crystal; space group; system; theory; result; expt.
Ta4Mo2C3; P3m1; lattice fixed to that of Ta4Cr2C3; r2SCAN; "c44 171.6 GPa; isotropic Poisson ratio (VRH) 0.283; polycrystalline P-wave velocity 6.588 km/s; speed of sound (shear waves, polycrystal) 3.622 km/s; Debye temperature from elastic constants 518.2 K"; -
Sr3In2O5Se; P4/mmm; -; SevenNet-0 (machine-learned potential); "c44 6.95 GPa; isotropic Poisson ratio (VRH) 0.401; polycrystalline P-wave velocity 4.087 km/s; speed of sound (shear waves, polycrystal) 1.664 km/s; Debye temperature from elastic constants 213.6 K"; -
Li2CdSn; Fm-3m; lattice fixed to that of Li2CdGe; PBEsol; "c44 60.69 GPa; isotropic Poisson ratio (VRH) 0.297"; -
Fe4NiGa2; R-3m; -; PET-OMat-S (machine-learned potential); "c44 56.83 GPa; isotropic Poisson ratio (VRH) 0.310; polycrystalline P-wave velocity 5.293 km/s; speed of sound (shear waves, polycrystal) 2.779 km/s; Debye temperature from elastic constants 403.6 K"; -
LiGeBiTe3; P3m1; -; GAM; c44 -7.69 GPa; -
CaCu; P63/mmc; -; PBEsol; "c44 9.96 GPa; isotropic Poisson ratio (VRH) 0.309; polycrystalline P-wave velocity 3.848 km/s; speed of sound (shear waves, polycrystal) 2.024 km/s; Debye temperature from elastic constants 228.3 K"; -
2H-germanium; -; -; GFN1-xTB (tight binding); "c44 27.35 GPa; isotropic Poisson ratio (VRH) 0.304; empirical-model Hv 4.763 GPa; polycrystalline P-wave velocity 4.755 km/s; speed of sound (shear waves, polycrystal) 2.523 km/s; Debye temperature from elastic constants 289.7 K"; "Ge (Fd-3m): Poisson's ratio = 0.28, longitudinal speed of sound = 5.5 km/s (single crystal); Ge (cubic, Fd-3m): transverse speed of sound = 3.2 km/s; Ge (diamond, Fd-3m): Vickers hardness = 780 kgf/mm², or 7.65 GPa; Ge (phase not stated): Debye temperature = 377 K (150 K, calorimetric)"
Co2PtPd; P4/mmm; -; r2SCAN; "c44 107.2 GPa; largest atomic spin magnetic moment 2.163 μ_B; local orbital moment on the most magnetic species 0.103 μ_B"; -
Ni5CuIn4; P4/mmm; -; MACE-MPA-0 (machine-learned potential); "c44 65.43 GPa; isotropic Poisson ratio (VRH) 0.360"; -
V2WCr2; R-3m; -; MACE-MPA-0 (machine-learned potential); "c44 113.6 GPa; isotropic Poisson ratio (VRH) 0.357; polycrystalline P-wave velocity 6.338 km/s; speed of sound (shear waves, polycrystal) 2.990 km/s; Debye temperature from elastic constants 423.2 K"; -
Ru2PtNiAl4; P4mm; -; PET-OMat-S (machine-learned potential); "c44 97.53 GPa; isotropic Poisson ratio (VRH) 0.289; polycrystalline P-wave velocity 5.871 km/s; speed of sound (shear waves, polycrystal) 3.197 km/s; Debye temperature from elastic constants 446.3 K"; -
NaMgYI6; P312; lattice fixed to that of NaMgBiI6; SevenNet-l3i5+D3(BJ) (machine-learned potential); "c44 6.71 GPa; isotropic Poisson ratio (VRH) 0.328; polycrystalline P-wave velocity 2.575 km/s; speed of sound (shear waves, polycrystal) 1.302 km/s; Debye temperature from elastic constants 129.3 K"; -